Within harmonic transition-state theory on optB88-vdW//rev-vdW-DF2, the reaction Al(CH3)(Cp)* → Al(Cp)* + CH3* on Al/Cu-terminated η2-CuAl(001) (axes b < c < a) (remark: the same calculation in rev-vdW-DF2 missed its lab check on barriers) is found to have a log10(kf/s⁻¹) at 200 °C of 8.5, a log10(kf/s⁻¹) at 300 °C of 9.5, a log10(kf/s⁻¹) at 400 °C of 10.2 and a 300 °C reverse rate constant per site at unit coverages, log10(k/s⁻¹) of 8.3.

Within HSE06+D3(BJ), an O dangling bond (backed by three Hf) with Cl in place of the O near the interface of amorphous HfO2 on monolayer MoS2 (2.0 Å into the amorphous HfO2 from interface 1) (remark: one site in one model; not checked against measurements) is found to have a passivation reaction energy (negative if exothermic) exchanging atoms with Cl2 molecules and O2 molecules (Fermi level at mid-gap of monolayer MoS2) of -0.73 eV.